Formula  Symmetry  Theory  Result
CrFePt6  P4/mmm  PBEsol  density of states within about 0.2 eV of the Fermi level 1.266 states/eV per atom; spin polarisation near the Fermi level 27.26 %; largest spin moment on one atom 3.187 μB
trigonal W2NbSe4Te2  P3m1  mBEEF  density of states within about 0.2 eV of the Fermi level 0.495 states/eV per atom